Calculated properties

Q: What does OFR2 give for a neutral palladium-on-tantalum antisite (PdTa) in TaPd6Zn (space group P4/mmm, No. 123) (calculated in a cell of 32 atoms)?
A: The density of states within about 0.4 eV of the Fermi energy is 0.740 states/eV per atom.